Calculated properties

[r2SCAN ΔSCF on r2SCAN+rVV10 geometries] hydroxylated m-ZrO2(-111) slab with 4.5 bridge-bonded OH per nm² of surface, Zr atom (in C5H5Zr; bonded to 5 C, and to 3 O of the surface) of the adsorbed product of the step O-H* + (O)2Zr(C5H5)(NMe2)* → (O)3Zr(C5H5)* + HNMe2 (earlier: ZrCp(NMe2)3 binds at O-H and loses NMe2 as HNMe2, then the grafted group loses NMe2 as HNMe2 to another O-H), 0.75 nm⁻² coverage (remark: its lab check passed, but had no case like this; its calibration, in a metal, may not carry over; the product may have lower forms; less sure for a transition metal in a compound): Zr 3d5/2 core ionization energy (relative to the vacuum level of the surface with no adsorbate, calibrated using one experimental peak) = 185.87 eV